crystal  space group  system  functional  remark  result
β-Si3N4  #176  Hf–vacancy defect pair (Hf_Si–Va_N), N site in a shell of 3 Si, mean radius 1.73 Å, charge states -1 and -2 with net moments of 0 μB and 1 μB respectively, the -2 state being metastable  HISS  such values missed their lab check  emission width at 0 K (hole capture at charge -2) 0.52 eV
amorphous In-Ga-Zn oxide (In:Ga:Zn = 2:1:3)  -  O atom (neighbours Zn at 1.94 Å (which has 5 O), Zn at 1.94 Å (4 O), In at 2.15 Å (6 O), In at 2.28 Å (5 O)), defect-free, quenched sample 4  LAK ΔSCF on r2SCAN geometries  not checked against measurements; a learned potential made the glass  core-level O 1s binding-energy shift (relative to its element's mean in the defect-free film) -0.02 eV
interstitial In near the interface of amorphous HfO2 on amorphous InGaZn4O7  -  2.7 Å into the amorphous HfO2 from interface 1, bonded to 5 O at charge +3, bonded to 2 Hf + 3 O at charge +1  TASK  one site in one model; one charge is only metastable; not converged with the cell's size; the same calculation in HSE06 missed its lab check  transition level above valence band of amorphous InGaZn4O7 (+3/+2) 3.76 eV; transition level above valence band of amorphous InGaZn4O7 (+3/+1) 2.87 eV
α-cristobalite SiO2(101) with 2.4 OSiMe3 and 2.4 OH per nm²  -  reaction O-H* + AlMe3 → O-AlMe2* + CH4 (first ligand exchange), cell area 1.63 nm²  RPBE//r2SCAN+rVV10  not checked against measurements  adsorption energy before reaction (negative if bound) 0.96 eV; reaction energy (from the separated reactants to the separated products) -1.14 eV; reaction energy (from the separated reactants to the adsorbed products, before desorption) -0.20 eV
amorphous InGaZnO_x (In/Ga/Zn molar ratio 1/1/4)  -  O atom (bonded to 1 In and 3 Zn; 3.78 Å from the defect) at an O vacancy (charge +2; the missing O was bonded to 1 In, 1 Ga and 2 Zn; nearest metals Zn at 2.1 Å, Zn at 2.3 Å, Ga at 2.3 Å, In at 2.6 Å and Ga at 2.9 Å)  LAK on r2SCAN geometries  such values missed their lab check; a learned potential made the glass  quadrupole coupling C_Q of ¹⁷O 3.37 MHz
single B atom on free-standing 1H-WSe2 (monolayer), two Se vacancies, one per face, at the shortest possible distance  -  -  HSE06-D3(BJ) on r2SCAN+rVV10 geometries  r2SCAN+rVV10 missed the one such barrier measured; bonds of the sheet break open; partly strain, at r2SCAN+rVV10's lattice constant  energy relative to the free atom (at the transition state for passing through) -5.53 eV; energy relative to an adatom on the pristine sheet (at the transition state for passing through) -3.45 eV
[Bi(C2H8N2)(OH)(H2O)4]2+ in water  -  distorted pentagonal bipyramidal, singlet, ligand bound by 2 amine N; ligand, in any protonation state: ethylenediamine  ωB97M-V/SMD//B3LYP-D4 with no outer waters  -  intrinsic atomic orbital charge on Bi 1.67 e; intrinsic atomic orbital charge on the ethylenediamine ligand 0.56 e; mean intrinsic atomic orbital charge per water ligand 0.09 e; intrinsic atomic orbital charge on the hydroxide ligand -0.57 e; intrinsic atomic orbital charge on the most positive H 0.427 e
a free-standing (001) film of 6 cation layers cut from monoclinic (P21/c) Hf0.5Zr0.5O2  -  Hf and Zr in alternate planes, 2×1 cell, bare, doped with 1 Y for Hf and 1 interstitial H per 53 Å² cell, dopants in the outermost cation layer at the face with the lower vacuum level before doping  one-shot HSE06 on r2SCAN+rVV10 orbitals and geometries  not checked against measurements; the k-mesh can miss a band edge  ionisation energy (face with the higher vacuum level before doping) 8.86 eV; ionisation energy (face with the lower vacuum level before doping) 7.66 eV; electron affinity (face with the higher vacuum level before doping) 3.26 eV; electron affinity (face with the lower vacuum level before doping) 2.06 eV; computed band gap (counting any surface states) 5.61 eV
interstitial H near the interface of amorphous HfO2 on amorphous Al2O3  -  2.7 Å into the amorphous HfO2 from interface 1, bonded to 1 O at charge +1, bonded to 2 Hf at charge -1  HISS  one site in one model; includes a wider rearrangement of the stack; the H stays a proton, with its electrons on the stack's own atoms; its depth differs with its charge; the same calculation in HSE06 missed its lab check  effective correlation energy U (charge 0) -2.98 eV
Si dangling bond (backed by three O) with added SH near the interface of SiO2 on Si(110)  -  a-SiO2 side of interface 2, d = 4.3 Å  r²SCAN  one site in one model; the site was built around H, so may be tight; a lower structure may be missing; not checked against measurements  passivation reaction energy (negative if exothermic) exchanging atoms with orthorhombic S8 and H2 molecules (Fermi level at mid-gap of Si) -2.16 eV; passivation reaction energy (negative if exothermic) from H2S, releasing 1/2 H2 (Fermi level at mid-gap of Si) -1.88 eV
O/Ru(0001) at θ = 1/4 ML, hcp hollow sites, (2×2)  -  band of the symmetric In-C stretch of CH3 bonded to In (one mode per cell) at the reacting site after the step InMe3 → InMe2* + Me*, 1.0 nm² surface cell  r2SCAN+rVV10  such values missed their lab check in r2SCAN+rVV10; the product may have lower forms  harmonic wavenumber 478 cm-1; harmonic wavenumber with D in place of H 436 cm-1
α-BeO  -  vacant O site, net magnetization 1 μB (q = +1), 0 μB (q = 0)  r2SCAN + one-dimensional multiphonon theory with HSE06 coupling  other routes probably dominate; such values missed their lab check badly, and real capture can be far faster  direct multiphonon capture cross-section at 300 K (electron capture at charge +1) 2.2e-23 cm²
LiF(100)  -  reaction Li* + F* + Hacnac(g) → Li(acnac)* + HF(g) (acnac = 4-iminopent-2-en-2-olate) at a top Li atom (originally bonded to 5 F), 1.18 nm² supercell  RPBE//r2SCAN+rVV10  not checked against measurements  reaction energy of the ligand's uptake 1.81 eV
amorphous In-Zn mixed oxide with a molar In-to-Zn ratio of 1:2  -  In atom (bonded to 5 O at 2.02 to 2.27 Å), pristine structure from quench run 7  LAK on r2SCAN geometries  such values missed their lab check, which had only other elements; a learned potential made the glass  quadrupole coupling C_Q of ¹¹⁵In 109 MHz
third intermediate in the aqueous oxidation of the Si-B bond of SiH2(OH)-BH3⁻ (a cluster model of boron-doped silicon) by H2SO5  -  3 further explicit waters, etchant at 1 mol/L, its parts already together, multistep oxidation; at this point: adduct  B3LYP-D4/C-PCM  -  Si-B distance (bond to the leaving group) 2.202 Å
isolated slab with 6 metal-atom layers built from bulk P21/c Hf0.5Zr0.5O2 in the (001) orientation  -  alternate Hf and Zr planes, 2×1 cell, no passivation, 1 Mg for Hf and 1 V_O per 53 Å² of cell area, dopants in the innermost layers  r2SCAN+rVV10  not checked against measurements  solution energy (taking up rock-salt MgO and giving off monoclinic HfO2) 1.413 eV per Mg
the aqueous cleavage of the Ge-Se bond of GeH2(OH)-SeGeH3 (a cluster model of GeSe) by HCl  -  3 further explicit waters, etchant at 1 mol/L, its parts already together, associative path  ωB97M-V/SMD//B3LYP-D4  this method missed its lab check; no saddle was found, so a constrained structure stands in for it  Gibbs energy of the first transition state relative to the separated reactants (Ge-Cl forms, 25 °C) 47.0 kJ/mol
a-HfO2 with each replaced O exchanged for 2 Br, 2.5 per nm², starting from the bare surface  -  recoil ejection of HfBr from the surface, outward-normal kick to the whole HfBr group incl. shared ligands, 3 Hf-O, 3 Hf-Br and 1 Br-Hf bonds to the surface, Hf 1.62 Å below the highest atom, 1.19 nm² cell, 0 K  RPBE on r2SCAN geometries  not checked against measurements; a learned potential made the glass  frozen-atom removal energy (to take neutral HfBr far away with every atom frozen) 15.83 eV
adlayer of 1,5-cyclooctadiene on the Rh(100) surface  -  1.82 nm² cell, cod: 1,5-cyclooctadiene  r2SCAN+rVV10//rev-vdW-DF2  not checked against measurements; a forced packing, past saturation  mean adsorption energy per adsorbate (negative if bound) (4.4 per nm²) -0.69 eV; mean adsorption energy per adsorbate (negative if bound) (5.0 per nm²) 0.48 eV
Cl/Si(111) with one Cl atop every surface Si atom  -  one impact of a neutral 25 eV Ar atom, 0° incidence, line of flight 1.72 Å from Cl located 2.1 Å above the top and 1.72 Å from Si located at the top, surface temperature 0 K, at the frame of greatest force on the projectile  r2SCAN molecular dynamics  one trajectory, not a mean  force on the projectile 23.1 eV/Å; distance from the projectile to the nearest Si atom 1.68 Å; depth of the projectile (below the host's highest atom, negative above it) -0.69 Å; kinetic energy of the projectile 2.59 eV
outward diffusion of O at the Sc-terminated ScSi(010) surface  -  axes c < a < b, the most weakly bound atom of an adsorbed layer of 5.2 O atoms/nm² (3 per cell), with the others left on the surface, from its most stable site up to 2.15 Å deep to that on the surface  r2SCAN+rVV10 + harmonic transition-state theory on rescaled rev-vdW-DF2 geometries and vibrations  not checked against measurements  log10 of the rate constant in s⁻¹ (200 °C) 5.8; log10 of the rate constant in s⁻¹ (300 °C) 7.1; log10 of the rate constant in s⁻¹ (400 °C) 8.0
SiH3-SiH3/HF2⁻ etch reaction (silicon cluster model, Si-Si bond breaking, aqueous)  -  with 6 extra water molecules treated explicitly, 1 mol L⁻¹ etchant, direct pathway involving no adduct  LC-ωPBE-D3(BJ)/SMD//B3LYP-D4  this method missed its lab check; the change with temperature is unreliable  log10 of the Eyring rate per bond in s⁻¹ (80 °C, 1 mol/L of etchant) -5.0
beta-Ga2O3  C2/m  In on Ga's site next to In on Ga's site, charge 0, on the Ga site with 6 O at 1.94 to 2.07 Å, atom: O with 2 Ga at 1.86 to 2.06 Å and 2 In at 2.16 to 2.20 Å, 2.2 Å from the defect  r2SCAN ΔSCF  such values missed their lab check  core-level O 1s binding-energy shift (relative to the same site in the perfect crystal) -0.10 eV; core-level O 1s binding-energy shift (relative to the mean over O's sites in the perfect crystal) 0.01 eV; initial-state part of the O 1s shift (relative to the same site in the perfect crystal) -0.07 eV; final-state (screening) part of the O 1s shift (relative to the same site in the perfect crystal) -0.03 eV
TMEDA* → CH3N(CH3)CH2CHN(CH3)CH3* + H* on CoSi2(110) with Co/Si termination  -  tmeda: tetramethylethylenediamine  r2SCAN+rVV10//rev-vdW-DF2  the same calculation in rev-vdW-DF2 missed its lab check  activation barrier from the adsorbed reactant 0.92 eV; energy of the transition state relative to the gas-phase reactant -0.79 eV